DFT results

* cubic F8 Fe3 Li2 (P4_332), temperature: 300, grain: 20: r2SCAN+U share of the heat-carrying phonons' scattering that is by four-phonon collisions at 300 K by the Boltzmann equation in r2SCAN+U 7.5 %, free path beyond which half of the heat is carried at 300 K by the Boltzmann equation in r2SCAN+U 36.8 nm